First-principles data

Formula, Symmetry, Functional, Volume [Å³ per atom]
Zn5S3SeTe, R3m, r²SCAN, 21.9